Formula, Case, Method, Remark, "Common logarithm of the reaction probability per surface collision from the gas phase at 300 °C, layer blocking not included"
N2_ads → 2 N_ads on Mo(321) (NH precoverage = 12.6 nm⁻²), lateral cell area: 1.11 nm², harmonic transition-state theory on RPBE//rev-vdW-DF2, "the barrier may be too high, as the path starts above the reactants' lowest state; the layer rearranges into a higher form than its reference, and a lower one may exist; any barrier to entering the layer is left out", -9.7
N2H4(ads) → NH2NH(ads) + H(ads) on Ru(10-15) at an O precoverage of 8.9 nm⁻², lateral cell area: 1.35 nm², harmonic transition-state theory on RPBE//rev-vdW-DF2, "the layer rearranges into a higher form than its reference, and a lower one may exist; the search may have missed a lower arrangement of the layer; any barrier to entering the layer is left out", -6.2
"Rh(acac)3* -> Rh(CH3C(O)CHC(CH2)O)(acac)2* + H* on Rh(211), NH precoverage 5.6 per nm²", "1.78 nm² cell, acac: acetylacetonate", harmonic transition-state theory on RPBE//rev-vdW-DF2, "any barrier to entering the layer is left out; may be too fast, as any rise to the separated fragments isn't counted", -21.5